## α-cristobalite SiO₂ cut along the (101) plane and hydroxylated to 4.9 Q³ Si–OH groups per nm², etch step (*O)3Si(CF3) + H2O(g) → (*O)3Si(OH) + CHF3(g) (H2O replacing CF3), 1.63 nm² surface cell
HSE06-D3(BJ)//r2SCAN+rVV10 results
position of the slab's lowest empty electronic level after the step and loss of any gaseous product (vacuum level set to zero): -1.44 eV

## gas-phase dissociative electron attachment e⁻ + AlCl2(NHtBu) → AlCl(NHtBu) + Cl⁻
B2GP-PLYP-D3(BJ)//ωB97X-D3(BJ) results
remark: not checked against measurements
thermodynamic energy threshold E_thr at 0 K: 1.50 eV

## the gas-phase ion-pair formation e⁻ + LaH(NHMe)2 → La(NHMe)2⁺ (rearranged) + H⁻ + e⁻
CCSD(T)//ωB97X-D3(BJ) results
remark: not checked against measurements
thermodynamic energy threshold E_thr at 0 K: 6.81 eV

## amorphous In-Ga-Zn-O (In:Ga:Zn = 3:1:2), O atom (bonded to 3 In and 1 Zn; 2.84 Å from the defect) at an O vacancy (charge +2; the missing O was bonded to 1 In and 2 Zn; nearest metals Zn at 2.2 Å, In at 2.6 Å, Zn at 2.9 Å, Zn at 3.2 Å and In at 3.2 Å)
r2SCAN results
remark: not checked against measurements; a learned potential made the glass; without the cell's charged background, about 0.2 eV higher per unit of positive charge; with the core hole its sign may differ
initial-state chemical shift of the O 1s binding energy from its mean in the defect-free film: 0.44 eV
initial-state contribution to the O 1s binding energy shift, referenced to the same atom with no defect present: 0.20 eV

## amorphous Si₃N₄, surface groups: 4.3 NH₂/nm² + 4.3 NH/nm², butanal adsorbed, 1.16 nm² supercell
r2SCAN+rVV10 results
remark: one patch of a glass that a learned potential made; the slab has a lower form
supercell dipole moment change due to adsorption, positive when the positive end points to the vacuum: 0.11 e Å
ZPVE contribution to the adsorption energy: 0.04 eV
harmonic-limit adsorption entropy at 250 °C, 1 bar: -167 J/(mol K)

## an isolated pair of neutral Si and Kr atoms, lowest electronic state found, classical scattering by the repulsive part of the potential, Si striking Kr at rest, by laboratory energy
scalar-relativistic r2SCAN results
remark: not checked against measurements
nuclear stopping cross-section Sn(E) at E = 134 eV: 196 eV Å²
nuclear stopping cross-section Sn(E) at E = 401 eV: 325 eV Å²
nuclear stopping cross-section Sn(E) at E = 1335 eV: 521 eV Å²
nuclear stopping cross-section Sn(E) at E = 4005 eV: 723 eV Å²

## rutile TiO₂ with 1 Ti replaced by Ba and 1 oxygen vacancy in a supercell of 12 formula units, lowest-energy configuration in the search, zero-stress geometry, symmetry P1, a ≤ b along the parent rutile axes
LDA results
remark: the same calculation in r2SCAN+rVV10 missed its lab check; the rutile cell is probably only metastable; the rutile cell is partly reconstructed; the rutile cell can't hold a distortion that may lower it; the cell is polar, so this may be a frozen ferroelectric's response; undoped rutile TiO2 comes out much too soft
a-axis soft-mode frequency: 168 cm⁻¹
ω_soft (E ∥ b): 168 cm⁻¹
polar soft-mode frequency ωSM along c: 96 cm⁻¹
relative contribution of the soft mode to the lattice dielectric constant along a: 0.21
proportion of the ionic dielectric response along b arising from the soft phonon: 0.12
fraction of the c-axis ionic permittivity due to the soft mode: 0.15

## chlorine substituting for oxygen in amorphous InGaZnO₄, charge +1, as a chloride ion, with Cl bonded to Zn at 2.29 Å, In at 2.51 Å, In at 2.53 Å, In at 2.79 Å
r2SCAN results
remark: a learned potential made the glass
highest harmonic LVM wavenumber of the defect in a rigid host: 324 cm⁻¹
net Bader charge of that chlorine atom: -0.66 e

## HfZrO4 in Pc, Sb on Hf's site, polar orthorhombic phase, Hf and Zr in alternate (001) planes, charge -2, spin 1/2, about C1 symmetry, nucleus: Zr with 7 O at 2.08 to 2.29 Å, 3.33 Å from the atom with the most spin
HSE06 results
remark: not checked against measurements; this charge is never the stable one; a lower, rearranged state exists
⁹¹Zr nuclear quadrupole coupling constant (NQCC): 23.8 MHz
electric field gradient asymmetry parameter: 0.60

## gaseous CoCl2(tmeda), name: dichloro(tetramethylethylenediamine)cobalt
r2SCAN-D4//ωB97X-D3(BJ) results
remark: not checked against measurements
IP_vert: 7.33 eV
adiabatic ionization potential: 7.10 eV
EA (vertical): 0.51 eV
adiabatic electron affinity: 0.62 eV
first VDE of the corresponding monoanion: 0.96 eV

## chlorine substituting for oxygen in amorphous In₂O₃, former O site (4 × In, originally 2.09, 2.14, 2.21, 2.27 Å), EF at CB edge, vs. 1/2 Cl₂ and 1/2 O₂
r2SCAN results
remark: a learned potential made the glass; not checked against measurements; one site in one model; a lower form of another sort isn't counted
E_form, charge state +1: 1.58 eV

## amorphous HfO₂ with 6.7 OH/nm², reaction [C4H10N]* + Hf(NMe2)4 → NMe2* + [C4H10N]Hf(NMe2)3 (Hf(NMe2)4 = tetrakis(dimethylamido)hafnium) at a full inhibitor layer of butylamine (bound by BuNH2 + OH* → C4H10N* + H2O; 4.2 per nm²), less one molecule per cell,, 1.19 nm² supercell
optB88-vdW//r2SCAN+rVV10 results
remark: not checked against measurements; in the adsorbed product the ligand only bridges to the surface; one patch of a glass that a learned potential made
energy of the adsorbed products relative to the separated reactants: -0.76 eV

## amorphous Al₂O₃ with 7.2 OH/nm², reaction C11H19O2* + H* → Hthd at a full inhibitor layer of 2,2,6,6-tetramethyl-3,5-heptanedione (enol) (bound by Hthd + OH* → C11H19O2* + H2O; 1.8 per nm²), 1.11 nm² supercell
ωB97M-V//r2SCAN+rVV10 results
remark: r2SCAN+rVV10 missed its lab check on layers' densities and losses; one patch of a glass that a learned potential made; the slab has a lower form
ΔE_rxn (adsorbed products): 1.38 eV
ΔE_rxn (separated products): 3.06 eV
by-product desorption energy: 1.69 eV

## SiO₂ on biaxially strained Si₀.₇₅Ge₀.₂₅(110) (in-plane lattice constant of Si), Si dangling bond (backed by three Si, a centre of the Pb family) near the interface, 0.9 Å into the Si0.75Ge0.25 from interface 1, total charge 0, reaction: Si• + HF → Si-F + H
r2SCAN+rVV10 results
remark: one path at one site in one model; the released atom ends up bonded, not free; not checked against measurements
Ea (forward): 1.03 eV
Ea,rev: 1.17 eV
reaction energy, ΔE: -0.14 eV

## gaseous Te(SiMe3)F⁺, doublet, cation of: fluoro(trimethylsilyl)tellurium
ωB97X-D3(BJ) results
q_Hirshfeld(Te): 0.68 e
Hirshfeld charge on the trimethylsilyl ligand: 0.46 e
q_Hirshfeld(F): -0.13 e
Te Hirshfeld spin population: 0.87
Hirshfeld spin population on the trimethylsilyl ligand: 0.05
F Hirshfeld spin population: 0.08

## (2×1) Si(100) with Cl on every dimer atom, one each, etch step (*Ge)SiCl3 + Cl(g) → *Ge• + SiCl4(g) (Cl• breaking the last Si-Ge back bond, from the Si side; once the site has reacted with 2 Cl2; Ge in place of three of the site's Si neighbours), 1.18 nm² surface cell
HSE06-D3(BJ)//r2SCAN+rVV10 with a ωB97M-V cluster correction results
remark: not checked against measurements; includes the strain of a crowded layer; without the halogen atom's spin-orbit coupling
ΔE_ads before reaction (negative if bound): -0.18 eV

## Ru(0001) surface with a 1/4 ML p(2×2) oxygen adlayer in hcp hollow sites, F atom (bonded to B, and to Ru of the surface) of intact adsorbed BF3, at a coverage of 0.99/nm²
r2SCAN ΔSCF on r2SCAN+rVV10 geometries results
remark: its lab check passed, but had no case like this
Fermi-referenced F 1s XPS binding energy calibrated to a single measured peak: 684.90 eV

## amorphous In-Ga mixed oxide with a molar In-to-Ga ratio of 1:2, O atom (bonded to 2 In and 1 Ga; 2.72 Å from the defect) at an O vacancy holding one H (charge +1; as H on metal; the missing O was bonded to 4 In; nearest metals In at 2.1 Å, In at 2.2 Å, In at 2.3 Å, Ga at 3.3 Å and In at 3.6 Å)
r2SCAN results
remark: not checked against measurements; a learned potential made the glass; without the cell's charged background, about 0.2 eV higher per unit of positive charge; with the core hole its sign may differ
initial-state chemical shift of the O 1s binding energy from its mean in the defect-free film: 0.14 eV
initial-state contribution to the O 1s binding energy shift, referenced to the same atom with no defect present: 0.16 eV

## hydroxylated (111) surface of bixbyite Y₂O₃ with 3.1 bridging OH groups per nm², following adsorption of 2.1 HF per nm², 1.94 nm² surface cell
r2SCAN+rVV10 results
remark: from a provisional projection
average O-Y back-bond ICOHP before surface modification (bonds that stay intact, surface O that receives 1 added H): -4.40 eV
final-state average ICOHP of the unbroken back bonds to Y of surface O atoms having 1 added H neighbours: -2.38 eV

## L12 ZrRh₃, orientation-averaged, single crystal, diffuse surface scattering (p = 0)
PBEsol + a Boltzmann size-effect model results
remark: not checked against measurements; its bulk resistivity comes from a calculation that missed its lab check
electrical resistivity as a 5 nm thin film at 295 K: 18.7 μΩ-cm
electrical resistivity as a 10 nm thin film at 295 K: 15.0 μΩ-cm
electrical resistivity as a 20 nm thin film at 295 K: 13.1 μΩ-cm
electrical resistivity as a 50 nm thin film at 295 K: 12.0 μΩ-cm

## gas-phase dissociation In(NMe2)3 → In(NMe2)2 + NMe2
PBE0-D3(BJ)//ωB97X-D3(BJ) results
remark: not checked against measurements
dissociation energy at 0 K: 2.13 eV

## the gas-phase insertion Co(tmeda)Cl2 + SiCl2 → Co(SiCl3)(tmeda)Cl, tmeda: tetramethylethylenediamine
ωB97X-D3(BJ) results
Hirshfeld charge of the cobalt atom in the product: 0.19 e
Hirshfeld charge of the silicon atom in the product: 0.16 e

## gas-phase reaction SnMe3(SiMe3) → SnMe3 + SiMe3
r2SCAN-D4//PBE0-D3(BJ) results
bond dissociation energy at 298 K (as an enthalpy): 260.2 kJ mol⁻¹

## Ir on W's site in free-standing monolayer 2H-WS2
r2SCAN+rVV10 results
remark: not checked against measurements
energy to form the neutral defect, taking Ir(fcc) and W(bcc) as reference states: 4.21 eV